Relaxed structures from a DFT study of Zr on Y's site next to interstitial O in Y2O3 (Ia-3)

They can include metastable forms and reference structures, such as a clean host or a free molecule. Learned potentials proposed many of the starting structures, and made any amorphous part.

A periodic cell (O97Y63Zr, charge +1), relaxed in HSE06:
161
Lattice="0 -10.5872 -10.5872 10.5872 0 10.5872 -10.5872 -10.5872 0" pbc="T T T"
O -1.605 -11.855 -9.428
O -4.137 -14.277 -9.316
O -6.563 -17.035 -8.983
Y -7.928 -18.529 -7.939
Y -4.949 -15.879 -7.938
Y -2.649 -13.237 -7.945
Y -0.313 -10.618 -7.935
O -6.567 -14.719 -6.89
O -4.023 -11.728 -6.907
O 1.289 -9.432 -6.9
O -6.439 -19.576 -6.564
O -4.135 -17.478 -6.556
O -1.156 -12.208 -6.565
O -8.973 -17.143 -6.457
O -3.69 -14.603 -6.444
O -1.557 -9.352 -6.402
Y -5.301 -13.236 -5.639
Y 0.034 -7.936 -5.624
Y -2.655 -16.22 -5.289
Y -7.942 -15.53 -5.289
Y -2.645 -10.951 -5.286
Y 2.662 -10.255 -5.302
Y 0.014 -13.24 -4.959
Y -5.296 -18.525 -4.946
O -3.697 -9.318 -4.155
O -3.678 -19.887 -4.118
O -6.896 -17.141 -4.131
O -1.598 -14.604 -4.124
O 1.609 -11.865 -4.145
O -1.173 -17.482 -3.977
O -6.439 -14.277 -4.006
O -4.138 -12.191 -4.025
O 1.164 -8.996 -4.03
O -1.156 -6.897 -4.026
O -4.034 -17.025 -3.679
O -9.317 -14.718 -3.684
O 1.273 -14.734 -3.694
O -1.264 -11.753 -3.692
O 4.023 -9.429 -3.695
Y -0.345 -15.874 -2.659
Y -2.653 -13.199 -2.681
Y 2.66 -13.241 -2.666
Y -4.955 -10.568 -2.65
Y 0.351 -10.588 -2.655
Y 5.636 -10.608 -2.666
Y -2.646 -7.938 -2.659
Y 2.623 -7.939 -2.671
Y -2.697 -18.498 -2.614
Y -5.641 -15.889 -2.63
Y -7.945 -13.232 -2.638
Y -0.354 -5.293 -2.647
O -1.296 -19.956 -1.574
O 1.235 -17.036 -1.586
O -3.94 -14.734 -1.566
O 4.021 -11.753 -1.61
O -6.562 -11.741 -1.604
O -1.267 -9.429 -1.615
O 1.259 -6.45 -1.604
O -9.43 -12.184 -1.263
O 1.149 -12.214 -1.289
O -4.135 -8.974 -1.278
O 6.413 -9.021 -1.278
O 4.087 -6.916 -1.292
O -1.161 -3.689 -1.272
O 3.683 -14.614 -1.167
O -1.221 -14.271 -1.232
O 6.899 -11.861 -1.156
O -3.685 -11.847 -1.176
O 1.61 -9.327 -1.166
O -1.612 -6.567 -1.164
O -1.666 -17.006 -1.086
O -6.867 -14.616 -1.145
Y -5.285 -13.213 -0.359
Y -0.002 -7.941 -0.351
Y -0.023 -18.503 -0.308
Y 5.293 -13.241 -0.346
Zr -2.574 -15.39 -0.068
Y 2.647 -16.224 0.004
Y 2.631 -10.965 -0.01
Y -7.941 -10.927 0.001
Y -2.643 -10.23 -0.005
Y 7.927 -10.235 0.011
Y 2.635 -5.646 0.006
Y -2.649 -4.95 -0.001
Y 5.13 -8.068 0.266
Y -5.291 -7.936 0.345
Y -0.003 -2.652 0.344
Y 0.029 -13.202 0.356
O 6.551 -6.323 0.485
O 1.601 -14.61 1.165
O -4.007 -14.265 1.174
O -1.593 -11.843 1.156
O 3.617 -9.368 1.182
O -6.89 -9.321 1.159
O -3.69 -6.561 1.164
O 1.604 -4.029 1.154
O 1.159 -17.484 1.283
O -6.425 -12.207 1.264
O 4.131 -12.201 1.274
O -1.16 -8.973 1.27
O 9.423 -9.01 1.307
O 1.151 -6.898 1.274
O -1.268 -14.709 1.488
O 7.616 -6.242 1.456
O 1.265 -11.75 1.607
O -4.019 -9.424 1.602
O 6.527 -9.344 1.596
O 4.019 -6.506 1.607
O -1.271 -4.137 1.607
O 1.287 -1.172 1.606
Y 0.334 -15.895 2.643
Y -2.623 -13.214 2.644
Y -5.628 -10.587 2.642
Y -2.648 -7.933 2.649
Y 5.668 -5.298 2.585
Y 2.664 -2.66 2.633
Y 2.643 -13.241 2.656
Y -0.348 -10.57 2.653
Y 4.925 -10.595 2.665
Y 2.624 -7.942 2.672
Y 0.341 -5.295 2.651
Y 7.978 -8.06 2.774
O 4.066 -4.162 3.642
O -4.007 -11.755 3.674
O 1.253 -9.428 3.716
O 9.329 -6.477 3.712
O -1.273 -6.446 3.712
O 1.138 -14.283 4.021
O -1.151 -12.187 4.025
O 4.118 -8.993 4.033
O 6.424 -6.914 3.98
O 1.183 -3.691 4.019
O 3.681 -11.858 4.143
O -1.612 -9.311 4.138
O 1.592 -6.566 4.148
O 6.913 -4.035 4.08
O 3.705 -1.286 4.127
Y 5.312 -2.662 4.925
Y -0.015 -7.939 4.97
Y -2.643 -10.926 5.299
Y 2.632 -10.241 5.313
Y 7.939 -5.638 5.282
Y 2.662 -4.953 5.279
Y 0 -13.229 5.65
Y 5.274 -7.936 5.636
O 8.973 -4.022 6.442
O 1.598 -11.853 6.475
O 3.674 -6.565 6.459
O 4.144 -3.696 6.543
O 6.457 -1.612 6.546
O 1.143 -8.982 6.586
O -1.276 -11.735 6.911
O 4.01 -9.418 6.91
O 6.559 -6.451 6.875
Y 4.945 -5.299 7.938
Y 7.937 -2.651 7.943
Y 0.327 -10.573 7.962
Y 2.629 -7.936 7.955
O 6.56 -4.14 8.981
O 4.123 -6.897 9.32
O 1.575 -9.302 9.463

A periodic cell (O97Y63Zr, charge -1), relaxed in HSE06:
161
Lattice="0 -10.5872 -10.5872 10.5872 0 10.5872 -10.5872 -10.5872 0" pbc="T T T"
O -1.595 -11.867 -9.431
O -4.138 -14.277 -9.325
O -6.557 -17.039 -8.982
Y -7.937 -18.524 -7.937
Y -4.946 -15.876 -7.945
Y -2.653 -13.226 -7.948
Y -0.339 -10.59 -7.941
O -6.557 -14.727 -6.886
O -4.022 -11.736 -6.917
O 1.279 -9.43 -6.904
O -6.451 -19.567 -6.564
O -4.14 -17.49 -6.591
O -1.159 -12.199 -6.573
O -3.686 -14.597 -6.472
O -8.936 -17.162 -6.409
O -1.575 -9.329 -6.428
Y -5.292 -13.244 -5.621
Y 0.009 -7.939 -5.634
Y -2.649 -16.202 -5.308
Y -2.65 -10.926 -5.308
Y 2.645 -10.246 -5.297
Y -7.892 -15.538 -5.245
Y -5.301 -18.511 -4.955
Y 0.004 -13.23 -4.958
O -1.592 -14.591 -4.155
O -3.72 -19.848 -4.114
O 1.611 -11.86 -4.135
O -3.69 -9.309 -4.135
O -1.22 -17.459 -4
O -6.831 -17.1 -3.99
O -6.399 -14.317 -3.987
O -4.136 -12.149 -4.046
O 1.138 -9.002 -4.032
O -1.16 -6.903 -4.014
O -4.128 -16.907 -3.816
O -9.311 -14.73 -3.679
O 1.276 -14.72 -3.698
O -1.263 -11.726 -3.716
O 3.999 -9.418 -3.698
Y -7.904 -13.274 -2.666
Y -2.647 -13.203 -2.678
Y -4.948 -10.58 -2.654
Y 5.625 -10.597 -2.655
Y 2.595 -7.945 -2.656
Y -0.337 -15.883 -2.644
Y 2.641 -13.237 -2.642
Y 0.339 -10.6 -2.644
Y -2.653 -7.94 -2.645
Y -0.361 -5.292 -2.645
Y -2.806 -18.369 -2.485
Zr -5.507 -16.056 -2.444
O -4.145 -14.557 -1.801
O -1.295 -19.986 -1.587
O 1.312 -17.034 -1.615
O -6.567 -11.764 -1.613
O 4.011 -11.755 -1.607
O -1.28 -9.433 -1.604
O 1.21 -6.461 -1.601
O -1.222 -14.283 -1.286
O -9.419 -12.209 -1.274
O 1.141 -12.21 -1.273
O -4.141 -8.978 -1.269
O 3.963 -6.906 -1.291
O -1.165 -3.688 -1.27
O -4.165 -17.027 -1.237
O -6.817 -14.726 -1.208
O 3.687 -14.616 -1.158
O 6.905 -11.902 -1.159
O -3.687 -11.83 -1.163
O 1.577 -9.327 -1.159
O 6.415 -9.139 -1.245
O -1.626 -6.566 -1.155
O -1.452 -17.132 -1.121
Y -5.289 -13.22 -0.381
Y 0.014 -18.539 -0.334
Y 5.289 -13.236 -0.35
Y -0.019 -7.947 -0.345
Y -2.786 -15.641 -0.118
Y 2.648 -16.228 0.004
Y -7.942 -10.943 -0.008
Y 2.645 -10.927 0.009
Y 7.937 -10.258 -0.003
Y -2.652 -10.239 0.003
Y 2.611 -5.658 -0.001
Y -2.652 -4.944 -0.002
Y -0.037 -13.268 0.342
Y -5.293 -7.938 0.349
Y 5.408 -7.81 0.254
Y -0.001 -2.647 0.342
O 3.678 -9.308 1.148
O 1.609 -4.017 1.146
O 1.605 -14.614 1.161
O -4.155 -14.29 1.222
O -1.612 -11.858 1.156
O -6.901 -9.319 1.154
O -3.686 -6.562 1.154
O 1.172 -17.484 1.288
O -6.455 -12.191 1.26
O 4.134 -12.191 1.268
O -1.164 -8.987 1.274
O 9.441 -8.995 1.288
O 1.149 -6.901 1.274
O 6.98 -6.537 1.349
O -1.268 -14.729 1.617
O 1.26 -11.756 1.608
O -4.027 -9.426 1.606
O 6.575 -9.399 1.602
O 4.037 -6.429 1.583
O -1.269 -4.14 1.603
O 1.275 -1.161 1.602
Y -2.643 -13.258 2.619
Y -5.641 -10.588 2.643
Y 4.95 -10.558 2.618
Y -2.648 -7.938 2.648
Y 2.667 -7.945 2.627
Y 2.655 -2.651 2.64
Y 0.341 -15.872 2.653
Y 2.647 -13.234 2.653
Y -0.348 -10.593 2.651
Y 7.95 -7.954 2.682
Y 0.346 -5.298 2.652
Y 5.656 -5.3 2.665
O -4.024 -11.739 3.687
O 1.264 -9.422 3.693
O -1.268 -6.452 3.684
O 9.342 -6.454 3.725
O 4.022 -4.127 3.697
O 1.176 -14.281 4.042
O -1.166 -12.191 4.028
O 4.134 -8.977 4.025
O 1.162 -3.686 4.014
O 3.691 -11.857 4.138
O -1.608 -9.31 4.138
O 6.456 -6.901 4.077
O 1.598 -6.562 4.143
O 6.901 -4.021 4.134
O 3.688 -1.269 4.128
Y 5.299 -2.643 4.941
Y -0.022 -7.931 4.973
Y -2.655 -10.906 5.307
Y 2.643 -10.242 5.289
Y 7.943 -5.643 5.301
Y 2.649 -4.946 5.292
Y 0.005 -13.233 5.64
Y 5.29 -7.938 5.649
O 8.986 -4.022 6.449
O 1.616 -11.867 6.46
O 3.687 -6.561 6.454
O 1.15 -8.982 6.569
O 4.141 -3.683 6.565
O 6.459 -1.6 6.553
O -1.273 -11.742 6.898
O 4.019 -9.433 6.899
O 6.563 -6.449 6.915
Y 0.327 -10.578 7.949
Y 2.648 -7.941 7.943
Y 4.943 -5.294 7.943
Y 7.935 -2.648 7.936
O 6.56 -4.144 8.976
O 4.144 -6.904 9.319
O 1.614 -9.33 9.421

A periodic cell (O97Y63Zr, charge -2, net moment 1 μB), relaxed in HSE06:
161
Lattice="0 -10.5872 -10.5872 10.5872 0 10.5872 -10.5872 -10.5872 0" pbc="T T T"
O -1.6 -11.849 -9.444
O -4.132 -14.28 -9.326
O -6.597 -17.069 -9.006
Y -8.076 -18.617 -8.028
Y -4.976 -15.879 -7.952
Y -0.306 -10.521 -8.017
Y -2.638 -13.217 -7.939
O -6.578 -14.713 -6.9
O -4.027 -11.734 -6.906
O 1.194 -9.444 -6.8
O -6.641 -19.573 -6.601
O -1.154 -12.188 -6.572
O -4.174 -17.325 -6.537
O -9.026 -17.153 -6.462
O -3.681 -14.564 -6.452
O -1.629 -9.302 -6.458
Y -5.295 -13.233 -5.641
Y -0.02 -7.934 -5.625
Y -2.651 -16.208 -5.292
Y -7.947 -15.555 -5.292
Y -2.633 -10.932 -5.312
Y 2.615 -10.227 -5.283
Y -5.186 -18.657 -5.047
Y -0.004 -13.23 -4.958
O -6.91 -17.159 -4.141
O -1.594 -14.603 -4.132
O 1.607 -11.868 -4.137
O -3.677 -9.317 -4.143
O -1.143 -17.476 -4.005
O -6.455 -14.276 -4.024
O -4.134 -12.19 -4.033
O 1.148 -8.973 -3.99
O -1.167 -6.887 -4.009
O -3.603 -19.928 -3.941
O -4.01 -17.069 -3.688
O -9.327 -14.714 -3.684
O 1.276 -14.725 -3.681
O -1.267 -11.739 -3.689
O 4.043 -9.444 -3.703
Y -5.636 -15.905 -2.673
Y -2.654 -13.243 -2.653
Y 2.651 -13.232 -2.651
Y 2.668 -7.935 -2.662
Y -2.619 -18.513 -2.595
Y -0.334 -15.898 -2.625
Y -7.938 -13.218 -2.624
Y -4.955 -10.595 -2.648
Y 0.347 -10.584 -2.638
Y 5.659 -10.575 -2.628
Y -2.649 -7.946 -2.645
Y -0.349 -5.286 -2.639
O -1.235 -20.029 -1.563
O 1.293 -17.052 -1.608
O -4.024 -14.729 -1.622
O -6.567 -11.731 -1.589
O 4.02 -11.749 -1.597
O -1.265 -9.428 -1.608
O 1.262 -6.459 -1.598
O -1.158 -14.27 -1.276
O 1.161 -12.194 -1.274
O -4.134 -8.981 -1.3
O 4.134 -6.901 -1.267
O -1.173 -3.697 -1.265
O -6.9 -14.609 -1.151
O 3.693 -14.606 -1.165
O -9.429 -12.187 -1.242
O -3.688 -11.869 -1.176
O 6.894 -11.86 -1.163
O 6.452 -8.976 -1.216
O -1.567 -17.149 -1.12
O 1.6 -9.319 -1.143
O -1.61 -6.572 -1.149
Y 5.3 -13.236 -0.351
Y 0.081 -18.613 -0.283
Y -5.313 -13.201 -0.319
Y -0.021 -7.95 -0.319
Y 2.644 -16.216 0.002
Y -2.646 -15.55 -0.015
Y 2.648 -10.936 0.001
Y -2.647 -10.265 -0.015
Y 7.933 -10.228 0.013
Y 2.642 -5.643 -0.003
Y -2.658 -4.972 0.018
Y -7.979 -10.874 0.117
Y 0.004 -13.238 0.339
Y -5.294 -7.955 0.338
Y 5.285 -7.94 0.359
Y 0.005 -2.658 0.358
O -1.591 -11.873 1.138
O 1.619 -14.581 1.158
O -4.141 -14.309 1.249
O 3.677 -9.318 1.159
O -3.716 -6.616 1.185
O 6.878 -6.562 1.162
O 1.616 -4.047 1.172
O 1.118 -17.376 1.253
O 4.14 -12.196 1.271
O -6.414 -12.148 1.32
O -6.744 -9.386 1.303
O -1.211 -9.006 1.293
O 9.318 -8.933 1.271
O 1.149 -6.908 1.278
O -4.091 -9.556 1.488
O -1.268 -14.734 1.578
O 1.276 -11.742 1.6
O 6.532 -9.427 1.625
O 4.014 -6.446 1.608
O -1.276 -4.142 1.609
O 1.263 -1.264 1.661
Y -2.65 -13.261 2.613
Y -0.337 -10.585 2.648
Y 4.938 -10.587 2.649
Y 2.647 -7.939 2.65
Y 5.637 -5.294 2.64
Y 2.691 -2.629 2.633
Y 0.334 -15.863 2.657
Y 2.64 -13.229 2.655
Y 7.914 -7.935 2.658
Y 0.328 -5.307 2.659
Zr -5.51 -10.405 2.848
Y -2.808 -8.1 2.81
O -4.138 -11.908 3.501
O 1.312 -9.436 3.669
O -1.297 -6.481 3.709
O 9.295 -6.438 3.7
O 4.028 -4.131 3.698
O 1.148 -14.251 4.027
O -1.218 -12.187 4.006
O 4.145 -8.976 4.021
O 6.43 -6.885 4.033
O 1.168 -3.692 4.03
O 3.69 -11.853 4.138
O -4.168 -9.435 4.063
O 1.615 -6.555 4.129
O 6.905 -4.045 4.132
O 3.775 -1.164 4.098
O -1.454 -9.339 4.171
Y 5.3 -2.658 4.917
Y 0.013 -7.929 4.955
Y -2.787 -10.826 5.177
Y 2.65 -10.238 5.292
Y 7.934 -5.637 5.301
Y 2.644 -4.94 5.293
Y -0.034 -13.201 5.639
Y 5.3 -7.943 5.641
O 3.705 -6.553 6.432
O 1.608 -11.855 6.451
O 1.176 -8.981 6.547
O 8.974 -4.02 6.454
O 6.433 -1.589 6.519
O 4.132 -3.683 6.559
O -1.271 -11.741 6.901
O 4.039 -9.428 6.878
O 6.564 -6.454 6.906
Y 0.352 -10.591 7.937
Y 2.654 -7.936 7.921
Y 4.949 -5.291 7.938
Y 7.948 -2.616 7.918
O 6.564 -4.139 8.981
O 1.695 -9.327 9.343
O 4.147 -6.897 9.307

A periodic cell (O97Y63Zr, charge +1), relaxed in DD-r2SCAN (26.7% exact exchange):
161
Lattice="0 -10.5661 -10.5661 10.5661 0 10.5661 -10.5661 -10.5661 0" pbc="T T T"
O -1.601 -11.83 -9.41
O -4.128 -14.248 -9.298
O -6.548 -17 -8.966
Y -7.911 -18.491 -7.924
Y -4.94 -15.847 -7.923
Y -2.643 -13.21 -7.93
Y -0.31 -10.595 -7.919
O -6.553 -14.688 -6.877
O -4.014 -11.703 -6.894
O 1.287 -9.412 -6.888
O -6.425 -19.535 -6.552
O -1.153 -12.183 -6.553
O -4.126 -17.443 -6.544
O -8.955 -17.108 -6.445
O -3.682 -14.573 -6.432
O -1.552 -9.333 -6.39
Y -5.29 -13.209 -5.626
Y 0.034 -7.919 -5.613
Y -2.649 -16.186 -5.279
Y -7.925 -15.5 -5.279
Y -2.639 -10.927 -5.276
Y 2.658 -10.236 -5.293
Y 0.015 -13.213 -4.952
Y -5.284 -18.487 -4.939
O -3.67 -19.847 -4.11
O -6.881 -17.106 -4.123
O -1.594 -14.575 -4.116
O 1.607 -11.84 -4.138
O -3.689 -9.298 -4.148
O -1.17 -17.446 -3.97
O -6.426 -14.247 -3.998
O -4.13 -12.167 -4.018
O 1.163 -8.977 -4.024
O -1.153 -6.883 -4.02
O -4.025 -16.99 -3.672
O -9.298 -14.688 -3.677
O 1.272 -14.704 -3.688
O -1.26 -11.729 -3.685
O 4.016 -9.409 -3.688
Y -0.34 -15.841 -2.654
Y -2.646 -13.173 -2.676
Y 2.656 -13.214 -2.662
Y 0.349 -10.566 -2.652
Y 5.624 -10.586 -2.663
Y -2.64 -7.922 -2.655
Y 2.619 -7.921 -2.667
Y -2.69 -18.46 -2.607
Y -5.626 -15.857 -2.625
Y -7.929 -13.205 -2.633
Y -4.946 -10.547 -2.646
Y -0.351 -5.281 -2.643
O -1.293 -19.916 -1.572
O 1.233 -17.001 -1.583
O -3.93 -14.706 -1.563
O -6.548 -11.717 -1.601
O 4.014 -11.729 -1.607
O -1.264 -9.41 -1.614
O 1.257 -6.437 -1.603
O -9.41 -12.159 -1.261
O 1.148 -12.189 -1.289
O -4.126 -8.956 -1.276
O 6.402 -9.002 -1.276
O 4.08 -6.9 -1.291
O -1.158 -3.68 -1.27
O 3.676 -14.583 -1.166
O -1.218 -14.243 -1.23
O -3.676 -11.824 -1.175
O 6.886 -11.836 -1.155
O 1.609 -9.307 -1.165
O -1.609 -6.553 -1.163
O -1.663 -16.972 -1.083
O -6.852 -14.586 -1.143
Y -5.273 -13.186 -0.357
Y -0.024 -18.464 -0.305
Y 5.283 -13.214 -0.344
Y -0.001 -7.925 -0.35
Zr -2.569 -15.362 -0.069
Y 2.642 -16.189 0.004
Y -7.924 -10.903 0.001
Y 2.626 -10.94 -0.011
Y -2.637 -10.211 -0.006
Y 7.911 -10.216 0.01
Y 2.63 -5.632 0.005
Y -2.643 -4.942 -0.001
Y 5.12 -8.051 0.264
Y -5.28 -7.919 0.342
Y -0.002 -2.646 0.341
Y 0.03 -13.175 0.351
O 6.539 -6.312 0.483
O 1.598 -14.58 1.162
O -3.997 -14.239 1.17
O -1.589 -11.821 1.151
O -6.876 -9.302 1.156
O 3.609 -9.349 1.181
O -3.682 -6.547 1.161
O 1.602 -4.021 1.151
O 1.158 -17.449 1.279
O -6.411 -12.182 1.261
O 4.124 -12.176 1.27
O -1.156 -8.955 1.266
O 9.403 -8.989 1.303
O 1.15 -6.884 1.271
O -1.266 -14.682 1.482
O 7.599 -6.229 1.453
O 1.263 -11.726 1.603
O -4.01 -9.405 1.598
O 6.513 -9.324 1.592
O 4.013 -6.493 1.603
O -1.268 -4.128 1.603
O 1.285 -1.169 1.602
Y 0.33 -15.862 2.636
Y -2.616 -13.189 2.638
Y -5.614 -10.565 2.636
Y -0.344 -10.549 2.646
Y -2.642 -7.917 2.643
Y 0.339 -5.284 2.645
Y 5.656 -5.289 2.576
Y 2.659 -2.654 2.628
Y 2.638 -13.214 2.65
Y 4.916 -10.572 2.658
Y 2.618 -7.927 2.666
Y 7.96 -8.042 2.767
O 4.059 -4.153 3.633
O -3.997 -11.732 3.665
O 1.251 -9.409 3.708
O 9.309 -6.464 3.701
O -1.27 -6.432 3.703
O 1.136 -14.254 4.012
O -1.147 -12.163 4.016
O 4.11 -8.974 4.024
O 6.411 -6.899 3.971
O 1.181 -3.683 4.01
O 3.673 -11.833 4.134
O -1.608 -9.292 4.129
O 1.589 -6.552 4.139
O 6.9 -4.028 4.069
O 3.699 -1.283 4.119
Y 5.303 -2.657 4.916
Y -0.015 -7.922 4.962
Y -2.637 -10.901 5.287
Y 2.628 -10.222 5.302
Y 7.923 -5.625 5.27
Y 2.658 -4.944 5.267
Y 0 -13.202 5.636
Y 5.263 -7.919 5.623
O 3.667 -6.551 6.446
O 8.955 -4.014 6.428
O 1.596 -11.828 6.462
O 4.137 -3.688 6.528
O 6.444 -1.609 6.532
O 1.142 -8.963 6.572
O -1.273 -11.711 6.896
O 4.003 -9.398 6.896
O 6.546 -6.438 6.861
Y 0.325 -10.551 7.946
Y 2.624 -7.919 7.939
Y 4.938 -5.288 7.922
Y 7.921 -2.645 7.925
O 6.547 -4.131 8.962
O 4.115 -6.883 9.301
O 1.572 -9.282 9.444

A periodic cell (O97Y63Zr, charge -1), relaxed in DD-r2SCAN (26.7% exact exchange):
161
Lattice="0 -10.5661 -10.5661 10.5661 0 10.5661 -10.5661 -10.5661 0" pbc="T T T"
O -1.592 -11.843 -9.412
O -4.13 -14.248 -9.306
O -6.544 -17.005 -8.963
Y -7.921 -18.487 -7.922
Y -4.937 -15.845 -7.928
Y -2.647 -13.199 -7.932
Y -0.336 -10.569 -7.925
O -6.544 -14.698 -6.869
O -4.015 -11.715 -6.902
O 1.277 -9.411 -6.891
O -6.438 -19.529 -6.551
O -4.131 -17.456 -6.578
O -1.157 -12.175 -6.56
O -3.678 -14.568 -6.46
O -8.918 -17.128 -6.398
O -1.572 -9.311 -6.415
Y -5.279 -13.22 -5.605
Y 0.009 -7.924 -5.621
Y -2.644 -16.169 -5.298
Y -2.645 -10.902 -5.298
Y 2.64 -10.227 -5.286
Y -7.876 -15.512 -5.234
Y -5.291 -18.474 -4.947
Y 0.004 -13.204 -4.949
O -3.71 -19.808 -4.104
O -1.589 -14.563 -4.146
O 1.609 -11.837 -4.126
O -3.682 -9.29 -4.127
O -1.219 -17.426 -3.992
O -6.819 -17.069 -3.985
O -6.375 -14.303 -3.968
O -4.128 -12.125 -4.037
O 1.136 -8.985 -4.024
O -1.157 -6.89 -4.006
O -4.121 -16.872 -3.81
O -9.29 -14.701 -3.671
O 1.274 -14.691 -3.69
O -1.26 -11.702 -3.709
O 3.993 -9.4 -3.691
Y -7.887 -13.248 -2.657
Y -2.641 -13.176 -2.672
Y 2.591 -7.93 -2.65
Y -0.334 -15.851 -2.638
Y 2.636 -13.211 -2.636
Y -4.939 -10.558 -2.647
Y 0.337 -10.578 -2.638
Y 5.612 -10.576 -2.65
Y -2.646 -7.925 -2.64
Y -0.358 -5.282 -2.64
Y -2.801 -18.331 -2.481
Zr -5.496 -16.018 -2.444
O -4.137 -14.525 -1.797
O -1.293 -19.945 -1.586
O 1.309 -17 -1.612
O -6.553 -11.74 -1.61
O 4.003 -11.732 -1.603
O -1.277 -9.415 -1.601
O 1.207 -6.449 -1.598
O -1.218 -14.252 -1.284
O -9.399 -12.187 -1.272
O 1.14 -12.186 -1.269
O -4.132 -8.959 -1.266
O 3.955 -6.89 -1.291
O -1.162 -3.681 -1.268
O -4.158 -16.989 -1.236
O -6.805 -14.694 -1.203
O 3.68 -14.587 -1.155
O 6.892 -11.878 -1.156
O -3.678 -11.805 -1.16
O 1.575 -9.309 -1.156
O 6.401 -9.12 -1.242
O -1.623 -6.552 -1.152
O -1.45 -17.096 -1.118
Y -5.278 -13.193 -0.377
Y 0.014 -18.502 -0.332
Y 5.279 -13.209 -0.347
Y -0.019 -7.931 -0.342
Y -2.779 -15.609 -0.116
Y 2.643 -16.194 0.004
Y -7.926 -10.918 -0.008
Y 2.641 -10.902 0.009
Y -2.646 -10.22 0.004
Y 7.92 -10.238 -0.003
Y 2.607 -5.645 -0.002
Y -2.646 -4.935 -0.002
Y -0.036 -13.241 0.34
Y -5.282 -7.922 0.347
Y 5.395 -7.794 0.251
Y -0.001 -2.642 0.34
O 3.675 -9.287 1.143
O 1.605 -4.009 1.144
O 1.603 -14.585 1.159
O -4.147 -14.26 1.222
O -1.608 -11.834 1.155
O -6.887 -9.3 1.152
O -3.678 -6.549 1.152
O 1.17 -17.449 1.285
O -6.442 -12.166 1.258
O 4.126 -12.167 1.266
O -1.161 -8.969 1.272
O 9.423 -8.977 1.284
O 1.146 -6.888 1.272
O 6.966 -6.523 1.346
O -1.268 -14.702 1.61
O 1.259 -11.733 1.605
O -4.019 -9.407 1.603
O 6.563 -9.381 1.6
O 4.028 -6.414 1.581
O -1.266 -4.132 1.601
O 1.272 -1.159 1.599
Y 0.338 -15.842 2.648
Y -2.638 -13.231 2.615
Y 2.642 -13.209 2.649
Y -5.628 -10.567 2.638
Y -0.345 -10.572 2.646
Y 4.944 -10.537 2.614
Y -2.642 -7.922 2.642
Y 2.662 -7.928 2.622
Y 0.344 -5.287 2.646
Y 2.65 -2.646 2.635
Y 7.934 -7.938 2.677
Y 5.643 -5.29 2.66
O -4.015 -11.716 3.679
O 1.262 -9.403 3.685
O -1.265 -6.439 3.677
O 9.323 -6.442 3.718
O 4.015 -4.119 3.69
O 1.174 -14.254 4.034
O -1.163 -12.168 4.02
O 4.126 -8.959 4.018
O 1.161 -3.678 4.007
O 3.685 -11.835 4.132
O -1.604 -9.292 4.129
O 6.443 -6.887 4.069
O 1.596 -6.549 4.135
O 6.888 -4.012 4.127
O 3.681 -1.266 4.12
Y 5.289 -2.637 4.934
Y -0.021 -7.916 4.966
Y -2.649 -10.882 5.297
Y 2.639 -10.223 5.279
Y 7.928 -5.63 5.291
Y 2.644 -4.937 5.282
Y 0.006 -13.207 5.628
Y 5.28 -7.922 5.637
O 1.615 -11.844 6.449
O 3.679 -6.548 6.442
O 8.969 -4.014 6.437
O 6.447 -1.597 6.539
O 1.15 -8.965 6.556
O 4.133 -3.676 6.552
O -1.269 -11.72 6.885
O 4.011 -9.414 6.886
O 6.551 -6.436 6.902
Y 0.325 -10.557 7.933
Y 2.643 -7.926 7.928
Y 4.935 -5.284 7.927
Y 7.92 -2.643 7.92
O 6.547 -4.135 8.958
O 4.136 -6.89 9.301
O 1.611 -9.312 9.402
